* amorphous InGaZnO4 of low density (5.24 g/cm³), Ga atom (bonded to 4 O; 2.94 Å from the defect) at interstitial H (charge -1; as H on metal; nearest metals Zn at 1.6 Å, In at 2.0 Å, Ga at 2.9 Å, Ga at 3.1 Å and In at 3.3 Å): r²SCAN (remark: not checked against measurements; a learned potential made the glass; usually not the lowest form at this charge; without the cell's charged background, about 0.2 eV higher per unit of positive charge; with the core hole its sign may differ) Ga 1s XPS binding energy shift (initial-state approximation) referenced to the mean of all Ga sites in the defect-free film 0.03 eV, defect-induced initial-state shift in the Ga 1s binding energy of the same atom -0.02 eV
* Ga2O3 with an amorphous structure, Ga atom (bonded to 4 O; 2.56 Å from the defect) at interstitial H (charge -1; as H on metal; nearest metals Ga at 1.6 Å, Ga at 2.3 Å, Ga at 2.6 Å, Ga at 2.7 Å and Ga at 3.1 Å): r²SCAN (remark: not checked against measurements; a learned potential made the glass; usually not the lowest form at this charge; includes a lasting rearrangement of the glass; without the cell's charged background, about 0.2 eV higher per unit of positive charge; with the core hole its sign may differ) Ga 1s XPS binding energy shift (initial-state approximation) referenced to the mean of all Ga sites in the defect-free film 0.10 eV, defect-induced initial-state shift in the Ga 1s binding energy of the same atom 0.20 eV
* amorphous In-Ga-O with In:Ga = 1:5, Ga atom (bonded to 4 O; 3.86 Å from the defect) at an O vacancy (charge 0; the missing O was bonded to 4 Ga; nearest metals Ga at 1.3 Å, Ga at 1.6 Å, Ga at 2.3 Å, Ga at 2.3 Å and Ga at 3.4 Å): r²SCAN (remark: not checked against measurements; a learned potential made the glass; with the core hole its sign may differ) Ga 1s XPS binding energy shift (initial-state approximation) referenced to the mean of all Ga sites in the defect-free film 0.38 eV, defect-induced initial-state shift in the Ga 1s binding energy of the same atom 0.13 eV
* In-Ga-Zn oxide (amorphous, 2:1:2 metal atomic ratio), Ga atom (bonded to 4 O; 3.46 Å from the defect) at interstitial H (charge +1; as a hydroxyl; nearest metals Ga at 2.3 Å, Zn at 2.4 Å, Ga at 2.5 Å, Ga at 2.9 Å and In at 3.3 Å): r²SCAN (remark: not checked against measurements; a learned potential made the glass; includes a lasting rearrangement of the glass; without the cell's charged background, about 0.2 eV higher per unit of positive charge; with the core hole its sign may differ) Ga 1s XPS binding energy shift (initial-state approximation) referenced to the mean of all Ga sites in the defect-free film 0.02 eV, defect-induced initial-state shift in the Ga 1s binding energy of the same atom 0.04 eV
* amorphous Ga-Zn oxide (Ga:Zn = 1:5), Ga atom (with a share of the trapped electrons; neighbours O at 1.93, 1.99, 2.01 and 2.08 Å; nearest metal Zn at 2.39 Å; 2.26 Å from the defect) at an O vacancy holding one H (charge -1; as H on metal; the missing O was bonded to 1 Ga and 3 Zn; nearest metals Zn at 1.4 Å, Zn at 1.9 Å, Zn at 2.0 Å, Ga at 2.3 Å and Zn at 3.3 Å): r²SCAN (remark: not checked against measurements; a learned potential made the glass; it may ionize in a larger cell; metals trap two of the electrons, and in HSE06 such forms are almost never as stable as charge +1; without the cell's charged background, about 0.2 eV higher per unit of positive charge; with the core hole its sign may differ) Ga 1s XPS binding energy shift (initial-state approximation) referenced to the mean of all Ga sites in the defect-free film -0.35 eV, defect-induced initial-state shift in the Ga 1s binding energy of the same atom -0.23 eV
* In-Ga-Zn oxide (amorphous, 2:1:1 metal atomic ratio), Ga atom (bonded to 5 O; 3.93 Å from the defect) at an O vacancy (charge 0; the missing O was bonded to 2 In, 1 Ga and 1 Zn; nearest metals Zn at 1.4 Å, In at 2.3 Å, In at 2.4 Å, Ga at 2.4 Å and Zn at 3.5 Å): r²SCAN (remark: not checked against measurements; a learned potential made the glass; it may ionize in a larger cell; with the core hole its sign may differ) Ga 1s XPS binding energy shift (initial-state approximation) referenced to the mean of all Ga sites in the defect-free film 0.10 eV, defect-induced initial-state shift in the Ga 1s binding energy of the same atom 0.22 eV
* In-Ga-Zn oxide (amorphous, 1:4:1 metal atomic ratio), Ga atom (bonded to 4 O; 3.42 Å from the defect) at an O vacancy (charge 0; the missing O was bonded to 3 Ga; nearest metals Ga at 1.4 Å, Ga at 1.6 Å, Ga at 2.1 Å, Ga at 2.8 Å and Ga at 3.4 Å): r²SCAN (remark: not checked against measurements; a learned potential made the glass; with the core hole its sign may differ) Ga 1s XPS binding energy shift (initial-state approximation) referenced to the mean of all Ga sites in the defect-free film 0.07 eV, defect-induced initial-state shift in the Ga 1s binding energy of the same atom -0.30 eV
* In-Ga-Zn oxide (amorphous, 1:3:6 metal atomic ratio), Ga atom (bonded to 4 O; 3.93 Å from the defect) at an O vacancy (charge 0; the missing O was bonded to 2 In, 1 Ga and 1 Zn; nearest metals Zn at 1.8 Å, In at 1.8 Å, Ga at 2.3 Å, In at 2.6 Å and Zn at 3.3 Å): r²SCAN (remark: not checked against measurements; a learned potential made the glass; it may ionize in a larger cell; with the core hole its sign may differ) Ga 1s XPS binding energy shift (initial-state approximation) referenced to the mean of all Ga sites in the defect-free film -0.21 eV, defect-induced initial-state shift in the Ga 1s binding energy of the same atom 0.22 eV
* amorphous In-Ga-Zn oxide (In:Ga:Zn = 1:3:2), Ga atom (bonded to 5 O; 2.65 Å from the defect) at interstitial H (charge -1; as a hydroxyl; nearest metals Zn at 2.2 Å, Ga at 2.5 Å, Ga at 2.7 Å, In at 2.8 Å and Ga at 3.0 Å): r²SCAN (remark: not checked against measurements; a learned potential made the glass; it may ionize in a larger cell; metals trap two of the electrons, and in HSE06 such forms are almost never as stable as charge +1; includes a lasting rearrangement of the glass; without the cell's charged background, about 0.2 eV higher per unit of positive charge; with the core hole its sign may differ) Ga 1s XPS binding energy shift (initial-state approximation) referenced to the mean of all Ga sites in the defect-free film -0.35 eV, defect-induced initial-state shift in the Ga 1s binding energy of the same atom -0.27 eV
* amorphous In-Ga-Zn oxide (In:Ga:Zn = 3:1:2), Ga atom (neighbours O at 1.85, 1.91, 1.96, 1.98 and 2.00 Å; nearest metal Zn at 2.95 Å; 2.64 Å from the defect) at interstitial H (charge +1; as a hydroxyl; nearest metals Zn at 2.4 Å, In at 2.5 Å, Ga at 2.6 Å, Ga at 2.9 Å and In at 2.9 Å): r²SCAN (remark: not checked against measurements; a learned potential made the glass; includes a lasting rearrangement of the glass; without the cell's charged background, about 0.2 eV higher per unit of positive charge; with the core hole its sign may differ) Ga 1s XPS binding energy shift (initial-state approximation) referenced to the mean of all Ga sites in the defect-free film -0.48 eV, defect-induced initial-state shift in the Ga 1s binding energy of the same atom -0.45 eV
* amorphous Ga-Zn-O with Ga:Zn = 5:1, Ga atom (bonded to 4 O; 3.42 Å from the defect) at an O vacancy holding two H (charge +2; as one H on metal and a hydroxyl; the missing O was bonded to 3 Ga; nearest metals Ga at 1.8 Å, Ga at 1.9 Å, Ga at 2.2 Å, Ga at 3.4 Å and Ga at 3.7 Å): r²SCAN (remark: not checked against measurements; a learned potential made the glass; without the cell's charged background, about 0.2 eV higher per unit of positive charge; with the core hole its sign may differ) Ga 1s XPS binding energy shift (initial-state approximation) referenced to the mean of all Ga sites in the defect-free film 0.45 eV, defect-induced initial-state shift in the Ga 1s binding energy of the same atom 0.17 eV
* amorphous In-Ga-Zn oxide (In:Ga:Zn = 2:2:1), Ga atom (bonded to 4 O; 3.98 Å from the defect) at interstitial H (charge -1; as H on metal; nearest metals In at 1.9 Å, In at 2.0 Å, Ga at 2.6 Å, Ga at 3.1 Å and In at 3.1 Å): r²SCAN (remark: not checked against measurements; a learned potential made the glass; usually not the lowest form at this charge; without the cell's charged background, about 0.2 eV higher per unit of positive charge; with the core hole its sign may differ) Ga 1s XPS binding energy shift (initial-state approximation) referenced to the mean of all Ga sites in the defect-free film 0.02 eV, defect-induced initial-state shift in the Ga 1s binding energy of the same atom 0.01 eV
* amorphous In-Ga-O with In:Ga = 3:1, Ga atom (bonded to 5 O; 2.79 Å from the defect) at interstitial H (charge -1; as H on metal; nearest metals In at 1.8 Å, In at 1.9 Å, Ga at 2.8 Å, Ga at 3.2 Å and In at 3.5 Å): r²SCAN (remark: not checked against measurements; a learned potential made the glass; usually not the lowest form at this charge; without the cell's charged background, about 0.2 eV higher per unit of positive charge; with the core hole its sign may differ) Ga 1s XPS binding energy shift (initial-state approximation) referenced to the mean of all Ga sites in the defect-free film 0.17 eV, defect-induced initial-state shift in the Ga 1s binding energy of the same atom -0.04 eV
* amorphous In-Ga-Zn oxide (In:Ga:Zn = 4:2:3), Ga atom (neighbours O at 1.78, 1.81, 1.86 and 1.91 Å; nearest metal Zn at 2.83 Å; 2.56 Å from the defect) at an O vacancy (charge +2; the missing O was bonded to 2 In and 2 Ga; nearest metals Ga at 2.3 Å, In at 2.3 Å, Ga at 2.6 Å, In at 2.6 Å and In at 3.4 Å): r²SCAN (remark: not checked against measurements; a learned potential made the glass; without the cell's charged background, about 0.2 eV higher per unit of positive charge; with the core hole its sign may differ) Ga 1s XPS binding energy shift (initial-state approximation) referenced to the mean of all Ga sites in the defect-free film 0.38 eV, defect-induced initial-state shift in the Ga 1s binding energy of the same atom 0.38 eV
* amorphous Ga-Zn oxide (Ga:Zn = 2:1), Ga atom (bonded to 5 O; to 4 O without the defect; 3.67 Å from the defect) at an O vacancy (charge +2; the missing O was bonded to 3 Ga; nearest metals Ga at 2.2 Å, Ga at 2.2 Å, Ga at 2.8 Å, Ga at 3.3 Å and Zn at 3.4 Å): r²SCAN (remark: not checked against measurements; a learned potential made the glass; includes a lasting rearrangement of the glass; without the cell's charged background, about 0.2 eV higher per unit of positive charge; with the core hole its sign may differ) Ga 1s XPS binding energy shift (initial-state approximation) referenced to the mean of all Ga sites in the defect-free film -0.02 eV, defect-induced initial-state shift in the Ga 1s binding energy of the same atom 0.16 eV
* In-Ga-Zn oxide (amorphous, 1:2:1 metal atomic ratio), Ga atom (bonded to 4 O; 2.69 Å from the defect) at an O vacancy (charge +2; the missing O was bonded to 2 Ga and 1 Zn; nearest metals Zn at 2.1 Å, Ga at 2.7 Å, Ga at 2.9 Å, Ga at 3.3 Å and Ga at 3.3 Å): r²SCAN (remark: not checked against measurements; a learned potential made the glass; includes a lasting rearrangement of the glass; without the cell's charged background, about 0.2 eV higher per unit of positive charge; with the core hole its sign may differ) Ga 1s XPS binding energy shift (initial-state approximation) referenced to the mean of all Ga sites in the defect-free film -0.06 eV, defect-induced initial-state shift in the Ga 1s binding energy of the same atom -0.35 eV